Calculated properties

InYSc2O6 (No. 146) by PBE (remark: doubtful: it includes the strain energy of another functional's geometry) => energy of mixing ΔE_mix (reference states: ScInO3 and ScYO3, both in space group R3c) 9.293 meV per atom